First-principles data

compound  symmetry  method  average volume per atom [Å^3/atom]
C₃Hf₃NTi  Amm2  PET-MAD-S 1.6 (machine-learned potential)  11.7